First-principles data

[r²SCAN+rVV10] SnGe2Se3 in No. 156: m_e* = 0.24 m_e